Calculated properties

- bct Sn (I4/mmm): AM05 calculated band gap Eg 0.00 eV; vs measured: Sn (α): band gap 0.0 eV (0 K, direct)
- α-SnO (P4/nmm), [110] axis strained uniaxially by +2.4%: HSE06+D3(BJ) calculated band gap Eg 0.26 eV; vs measured: unstrained SnO (P4/nmm): band gap 0.7 eV